TiN (titanium nitride) (#225), suspended (100)-oriented film, 1.06 nm in thickness,, 5 atomic layers, with 5.6 Cl atoms/nm² adsorbed in an ordered layer on the top face by PBEsol on rescaled r2SCAN geometries (remark: not checked against measurements) → adsorption energy per Cl atom (against ½ Cl2, negative if bound, without zero-point energy) -1.99 eV
NiSi (nickel monosilicide) (#62), suspended (010)-oriented film, 0.67 nm in thickness,, 4 atomic layers, with 3.5 Cl atoms/nm² adsorbed in an ordered layer on the top face by PBEsol on rescaled r2SCAN geometries (remark: not checked against measurements) → adsorption energy per Cl atom (against ½ Cl2, negative if bound, without zero-point energy) -2.10 eV